Simulation summary

amorphous In-Ga-Zn oxide (In:Ga:Zn = 1:4:1), O atom (bonded to 1 In and 2 Ga; 3.03 Å from the defect) at an O vacancy (charge 0; the missing O was bonded to 1 Ga and 2 Zn; nearest metals Zn at 1.5 Å, Ga at 1.7 Å, Zn at 1.9 Å, Ga at 3.2 Å and In at 3.6 Å) / HSE06 on r²SCAN geometries (remark: such values missed their lab check; a learned potential made the glass; includes a lasting rearrangement of the glass) / quadrupole coupling C_Q of ¹⁷O: 5.45 MHz
Pd at the coincidence interface of Ru(0001) with β-Si3N4(0001), one solute atom per 1.58 nm², matched at 25:3 surface cells, rotated by 30°, Si3N4 strained by 2.6% and 2.6% / PBEsol (remark: the same calculation in r2SCAN missed its lab check; an idealized interface, with no sites tried inside the Si3N4; the fracture surfaces are metastable; includes a transfer of charge that parted faces wouldn't have) / Rice-Wang change in the work of separation per solute atom (negative if embrittling) (solute on the Si3N4 fracture surface): 0.49 eV
pre-reactive complex for gas-phase ligand exchange between MoH2(O)Cl2 and BH3 to form MoH3(O)Cl and BH2Cl, multiplicity = 1 / ωB97X-D3(BJ) / H-B Mayer bond order (additional bond between the two reactants): 0.48 / total Hirshfeld charge on the first reactant's atoms: 0.07 e
hydrogenated amorphous silicon carbonitride (SiCN:H) with 21% H (modelled as Si46N32C26H28), reaction Si-H + H2 → Si-H + H2 of one molecule with one Si-H bond, at one 1.47 Å bond picked for a low transition state, with the attacked Si bonded to 1 H, 2 N and 1 C, and the leaving H to 1 Si / transition-state theory on r²SCAN+rVV10 (remark: not checked against measurements; the glass is a bond-switching model; the highest of 2 saddles; the H passes by way of another atom; no tunnelling or back reaction) / log10 of the prefactor in s⁻¹ (including the zero-point term, 25 °C): 13.9 / log10 of the prefactor in s⁻¹ (including the zero-point term, 400 °C): 13.1 / log10 of the prefactor in s⁻¹ (including the zero-point term, 900 °C): 12.8
hydroxylated rutile SnO2(110) with 4.7 terminal OH and 4.7 bridging OH per nm², reaction O-Sn(NMe2)3* + OH → O-Sn(NMe2)2(OH)* + NMe2 (ligand's substitution by a radical; following O-H* + Sn(NMe2)4 → O-Sn(NMe2)3* + HNMe2; the grafted Sn is bonded to one O and one OH of the surface), periodic surface cell, 1.29 nm² / r²SCAN+rVV10 (remark: not checked against measurements; sensitive to the slab's thickness; the starting surface has a lower form) / reaction energy (from the separated reactants to the separated products): -1.64 eV
CH3CH2I* → CH2CH2I* + H* on Ru(0001) precovered with 1.3 dmpd nm⁻², 1.59 nm² cell, dmpd: 2,4-dimethylpentadienyl / harmonic transition-state theory on r²SCAN+rVV10//rev-vdW-DF2 (remark: the same calculation in rev-vdW-DF2 missed its lab check on clean surfaces' barriers; any barrier to entering the layer is left out; the saddle is mainly another motion than the bond's breaking; may be too fast, as any rise to the separated fragments isn't counted; a reactant or product has no intact minimum; further bonds break past the saddle) / log10 of the reaction probability per collision from the gas (300 °C, if the layer doesn't block it): 0.0
the first intermediate in the aqueous cleavage of the Si-N bond of Si(OSiH3)(NH2)2-NHSiH3 (a cluster model of silicon oxynitride) by HF with H3PO4, 3 further explicit waters, etchant at 1 mol/L, its parts already together, associative path; at this point: adduct / ωB97M-V/SMD//B3LYP-D4 / Si-N Wiberg bond order (bond to the leaving group): 0.73 / intrinsic atomic orbital charge on the central Si: 1.81 e / intrinsic atomic orbital charge on the leaving N: -1.15 e / Si-F Wiberg bond order (new bond): 0.48
F-covered Si(100)-p(2×1) with all dimers doubly occupied (one F per dimer Si), surface F atom (bonded to Si, and to Zr of the adsorbate; level with the adsorbate-free surface's top heavy atom) beside reacted ZrCp(NMe2)3 (split into C9H17FN2Zr (with F from the slab, on F) and C2H6N (on Si)), adsorbed at a surface density of 0.85 × 10¹⁴ per cm² / PBEsol ΔSCF on r²SCAN+rVV10 geometries (remark: its lab check passed, but had no case like this; other products may be lower) / core-level F 1s binding energy (from the vacuum level of the adsorbate-free surface, calibrated to one measured line): 691.84 eV
Al3Hf (space group I4/mmm), freestanding 0.7-nm-thick (112)-oriented thin film, Al3Ti-type (D0₂₂), slab of 3 atomic layers / r2SCAN / relaxed interlayer spacing (layers 1 and 2 from the top): 2.329 Å / relaxed interlayer spacing (layers 2 and 3 from the top): 2.329 Å
TiSi (space group Pnma), freestanding NW (wire axis ∥ [100], D = 1.02 nm), Ti18Si18 per period, 36 atoms in total / PBEsol on rescaled r²SCAN geometries (remark: functionals differ widely on its moments) / density of states at the Fermi level: 0.709 states/(eV atom)
amorphous In-Ga-O with In:Ga = 1:5, O atom (bonded to 3 Ga; 3.82 Å from the defect) at interstitial H (charge +1; as a hydroxyl; nearest metals Ga at 2.3 Å, Ga at 2.5 Å, Ga at 2.7 Å, In at 2.9 Å and In at 3.1 Å) / LAK on r²SCAN geometries (remark: such values missed their lab check; a learned potential made the glass) / quadrupole coupling C_Q of ¹⁷O: 4.76 MHz
transition state for diffusion of B into the Si-terminated MnP-type RhSi(011) surface, b < a < c setting, 1.3 B/nm², between the best surface site and the best site within 2.15 Å of the surface / rev-vdW-DF2 / vibrational frequency of B in the fixed host (lower of two modes across the path): 564 cm⁻¹ / vibrational frequency of B in the fixed host (higher of two modes across the path): 657 cm⁻¹
reaction 2/3 Al(CH3)3(g) + MoO2I2(g) → Mo(s) + 2/3 AlI3(g) + 2 CO(g) + 3 H2(g) / CCSD(T) with measured sublimation enthalpies / reaction enthalpy at 298 K: 0.70 eV
SiO2(101) (α-cristobalite, 4.9 single silanols/nm²), band of the bend of OH bonded to Hf and Sn (mixed with the Sn-O stretch of OH bonded to Hf and Sn; the lower in wavenumber of 2 such; one mode per cell) at the reacting site after the step Sn-O-H* + HfCl4 → Sn-O-HfCl3* + HCl (earlier: SnCl4 binds at O-H and loses Cl as HCl, then H2O replaces the grafted group's Cl with OH, releasing HCl (three times)), supercell cross-section 1.6 nm² / rev-vdW-DF2 (remark: such values missed their lab check in r2SCAN+rVV10; the product may have lower forms; less sure, as it couples to atoms that were held) / harmonic wavenumber: 425 cm-1
CNH adsorbed on Al-terminated D023-ZrAl3(110) / rev-vdW-DF2 / shortest bond from adsorbate C to surface Al: 1.93 Å / shortest bond from adsorbate C to surface Zr: 2.34 Å / shortest bond from adsorbate N to surface Al: 1.92 Å / shortest bond from adsorbate N to surface Zr: 2.44 Å / C-N bond length within the adsorbate: 1.38 Å / N-H bond length within the adsorbate: 1.03 Å
adsorbate-free Al(111), Si atom (bonded to 3 Cl and Si) of intact adsorbed Si2Cl6, adsorbed at a surface density of 0.91 × 10¹⁴ per cm² / r²SCAN ΔSCF on r²SCAN+rVV10 geometries (remark: not checked against measurements; partly dissociated, with a bond stretched by over 18%; at best metastable, as a reacted form is lower) / core-level Si 2p3/2 binding-energy shift (relative to Si bonded to 3 Cl and Si in gaseous Si2Cl6, after adding the adsorbate-free surface's work function): -2.69 eV / initial-state part of the Si 2p3/2 shift (relative to Si bonded to 3 Cl and Si in gaseous Si2Cl6, after adding the adsorbate-free surface's work function): -0.73 eV / final-state (screening) part of the Si 2p3/2 shift (relative to Si bonded to 3 Cl and Si in gaseous Si2Cl6, after adding the adsorbate-free surface's work function): -1.96 eV
polar orthorhombic HfO2 (space group 29) with cation-site Y at 6.25% and compensating O vacancies on 1.56% of the O sublattice, (111) film biaxially strained by +1%, one Hf30Y2O63 SQS, P reversal in 32 f.u., lowest path found, path unconstrained / r²SCAN+rVV10 (remark: not checked against measurements; the saddle is unconfirmed) / switching barrier: 42.0 meV per formula unit
ClO⁻-driven aqueous oxidation of Si-H in the Si(OSiH3)(SiH3)2-H model cluster of native silicon oxide, 3 extra explicit H2O, [etchant] = 1 M, multistep oxidation pathway / ωB97M-V/SMD//B3LYP-D4 (remark: this method missed its lab check) / electronic energy of the reactant complex relative to the separated reactants: -45.0 kJ/mol / electronic energy of the intermediate relative to the separated reactants (adduct): -58.3 kJ/mol / electronic energy of the second transition state relative to the separated reactants (H-O forms, Si-H breaks and O-Cl breaks): -6.8 kJ/mol / electronic energy of the product complex relative to the separated reactants: -474.4 kJ/mol
h-BN (space group P63/mmc), B on N's site next to Mg on B's site, at the measured lattice, charge 0, spin 1/2, about C1 symmetry, nucleus: Mg with 3 N at 1.92 to 2.15 Å, part of the defect, 2.28 Å from the atom with the most spin / PBEsol on HSE06 geometries (remark: the isotropic part lacks core polarization) / isotropic ²⁵Mg hyperfine coupling a: -18.5 MHz / axial ²⁵Mg hyperfine coupling b (A∥ = a + 2b): -1.67 MHz
diffusion of the Ti vacancy along the Σ11 (113)[1-10] symmetric tilt grain boundary in rock-salt TiN / PBEsol (remark: not checked against measurements) / migration barrier (along [33-2]): 2.46 eV
an O vacancy near the interface of amorphous Al2O3 on amorphous SiO2, 0.9 Å into the amorphous SiO2 from interface 1, total charge 0, reaction: Si-Si + H2O → Si-OH + H-Si / RPBE (remark: one path at one site in one model; an end point may not be fully relaxed; the path dips below its end; the products have a lower arrangement; not checked against measurements) / energy of the final state relative to the neutral site alone and H2O in the gas: 1.27 eV
adsorbate-free Cu(111), surface Cu atom (bonded to 9 Cu, and to N of the adsorbate; 0.2 Å above the adsorbate-free surface's top heavy atom) beside intact adsorbed SiH2(NHtBu)2, adsorbed at a surface density of 0.67 × 10¹⁴ per cm² / r²SCAN+rVV10 / shortest bond length Cu-Cu: 2.50 Å / longest bond length Cu-Cu: 2.63 Å / bond length Cu-N (to the adsorbate): 2.22 Å
Ru2Al3 (space group I4/mmm), Ni on Ru's site, rich limits set by the pure elements or spontaneous vacancies, ignoring other compounds / r2SCAN (remark: not checked against measurements) / solution energy (Ru-rich, Ni from bulk Ni): 0.42 eV / solution energy (Al-rich, Ni from bulk Ni): -1.50 eV
gas-phase dissociative electron attachment e⁻ + NbCl4(NEtMe) → NbCl3(NEtMe) + Cl⁻ / r²SCAN-D4//ωB97X-D3(BJ) (remark: not checked against measurements) / thermochemical threshold energy at 0 K: -0.34 eV